CCSD(T)//ωB97X-D3(BJ) predicts that the gas-phase dissociative electron attachment e⁻ + BH2(iPr) → BH2⁻ + iPr (remark: not checked against measurements; a ground state's spin is unsure) has a minimum energy thermochemically required for the reaction at 0 K of 3.92 eV. r2SCAN-D4//ωB97X-D3(BJ) predicts that the gas-phase ion-pair formation e⁻ + WOCl4(NCMe) → WOCl4⁻ + MeCN⁺ + e⁻ (NCMe: acetonitrile) (remark: not checked against measurements) has a minimum energy thermochemically required for the reaction at 0 K of 8.99 eV. ωB97M-V//ωB97X-D3(BJ) gives the gas-phase ion-pair formation e⁻ + NEtMe2 → CH3N(CH2)CH2CH3⁺ + H⁻ + e⁻ (parent molecule: ethyldimethylamine) (remark: not checked against measurements) a minimum energy thermochemically required for the reaction at 0 K of 8.49 eV. PBE0-D3(BJ)//ωB97X-D3(BJ) gives the gas-phase EI fragmentation ZnHBr + e⁻ → [ZnBr]⁺ + H + 2e⁻ (remark: not checked against measurements) a minimum energy thermochemically required for the reaction at 0 K of 11.91 eV. ωB97M-V//ωB97X-D3(BJ) predicts that the gas-phase dissociative ionization e⁻ + MgH(OMe) → MgH⁺ + OCH3 + 2 e⁻ (remark: not checked against measurements) has a minimum energy thermochemically required for the reaction at 0 K of 11.01 eV. ωB97M-V//ωB97X-D3(BJ) predicts that the gas-phase dissociative electron attachment e⁻ + AlMe2(OiPr) → AlMe2 + OiPr⁻ (remark: not checked against measurements) has a minimum energy thermochemically required for the reaction at 0 K of 3.41 eV. ωB97M-V//ωB97X-D3(BJ) predicts that non-resonant production of the Ti⁺/Br⁻ ion pair by electron impact on gaseous TiBr (remark: not checked against measurements; unsure, as CCSD(T) disagrees) has a minimum energy thermochemically required for the reaction at 0 K of 6.98 eV. r2SCAN-D4//ωB97X-D3(BJ) predicts that the electron-attachment-induced fragmentation of vapor-phase C2F5COF into CF3CF2CO⁻ and neutral F (parent molecule: pentafluoropropionyl fluoride) (remark: not checked against measurements) has a minimum energy thermochemically required for the reaction at 0 K of 3.46 eV. ωB97M-V//ωB97X-D3(BJ) gives the gas-phase ion-pair formation e⁻ + Rh(CNMe) → Rh⁺ + CNMe⁻ (as loosely held pieces) + e⁻ (CNMe: methyl isocyanide) (remark: not checked against measurements; an atom's spin-orbit lowering may be too small) a minimum energy thermochemically required for the reaction at 0 K of 9.45 eV. CCSD(T)//ωB97X-D3(BJ) predicts that the gas-phase dissociative ionization e⁻ + SiH3Cl → SiH2Cl + H⁺ + 2 e⁻ (remark: not checked against measurements) has a minimum energy thermochemically required for the reaction at 0 K of 17.51 eV. PBE0-D3(BJ)//ωB97X-D3(BJ) gives the gas-phase dissociative ionization e⁻ + SiHBr → SiBr⁺ + H + 2 e⁻ (remark: not checked against measurements) a minimum energy thermochemically required for the reaction at 0 K of 10.31 eV. B2GP-PLYP-D3(BJ)//ωB97X-D3(BJ) gives the reaction SiH(CF3)(g) + e⁻ → SiH(g) + CF3⁺(g) + 2e⁻ (remark: not checked against measurements) a minimum energy thermochemically required for the reaction at 0 K of 12.00 eV. CCSD(T)//ωB97X-D3(BJ) gives the electron-induced loss of a singly charged hydrogen cation from gas-phase SiHClI2 leaving neutral SiClI2 and 2 free electrons (remark: not checked against measurements) a minimum energy thermochemically required for the reaction at 0 K of 17.26 eV. PBE0-D3(BJ)//ωB97X-D3(BJ) predicts that the electron-induced loss of a singly charged hydrogen cation from gas-phase GeHF2Cl leaving neutral GeF2Cl and 2 free electrons (remark: not checked against measurements) has a minimum energy thermochemically required for the reaction at 0 K of 16.99 eV. r2SCAN-D4//ωB97X-D3(BJ) gives the reaction Ni(CO)(PF3)(g) + e⁻ → Ni(CO)(g) + PF3⁺(g) + 2e⁻ (remark: not checked against measurements) a minimum energy thermochemically required for the reaction at 0 K of 12.93 eV. ωB97M-V//ωB97X-D3(BJ) predicts that the gas-phase dissociative ionization e⁻ + Co(MeCp)(CO) → Co(CO)⁺ + MeCp + 2 e⁻ (remark: not checked against measurements) has a minimum energy thermochemically required for the reaction at 0 K of 10.35 eV. ωB97M-V//ωB97X-D3(BJ) gives electron-impact ion-pair formation from gas-phase Ti(O)H giving TiO⁺ and H⁻ (remark: not checked against measurements) a minimum energy thermochemically required for the reaction at 0 K of 8.67 eV. r2SCAN-D4//ωB97X-D3(BJ) predicts that the gas-phase dissociative electron attachment e⁻ + CuCl(PMe3) → Cu(PMe3) + Cl⁻ (remark: not checked against measurements) has a minimum energy thermochemically required for the reaction at 0 K of 1.63 eV. r2SCAN-D4//ωB97X-D3(BJ) gives dissociative electron attachment to gas-phase CF3CH=CHCF3 forming CF3CHCCF3⁻ + H (parent molecule: (E)-1,1,1,4,4,4-hexafluoro-2-butene) (remark: not checked against measurements) a minimum energy thermochemically required for the reaction at 0 K of 2.09 eV. r2SCAN-D4//ωB97X-D3(BJ) gives the gas-phase ion-pair formation e⁻ + Rh(Me-amd)(CO)2 → Rh(Me-amd)(CO)⁻ + CO⁺ + e⁻ (Me-amd: N,N'-dimethylacetamidinato) (remark: not checked against measurements) a minimum energy thermochemically required for the reaction at 0 K of 15.09 eV. CCSD(T)//ωB97X-D3(BJ) gives the gas-phase dissociative electron attachment e⁻ + InMe(SH) → InMe⁻ + SH (remark: not checked against measurements) a minimum energy thermochemically required for the reaction at 0 K of 1.60 eV. B2GP-PLYP-D3(BJ)//ωB97X-D3(BJ) gives the polar dissociation of an isolated Ni(CO)3(NH3) molecule to Ni(CO)3⁻ and NH3⁺ by electron impact (remark: not checked against measurements; spin-contaminated) a minimum energy thermochemically required for the reaction at 0 K of 10.21 eV. ωB97M-V//ωB97X-D3(BJ) gives the gas-phase EI fragmentation GaFI2 + e⁻ → [GaFI]⁺ + I + 2e⁻ (remark: not checked against measurements) a minimum energy thermochemically required for the reaction at 0 K of 10.85 eV. ωB97M-V//ωB97X-D3(BJ) predicts that the gas-phase EI fragmentation SiH2FBr + e⁻ → [SiHFBr]⁺ + H + 2e⁻ (remark: not checked against measurements) has a minimum energy thermochemically required for the reaction at 0 K of 11.77 eV.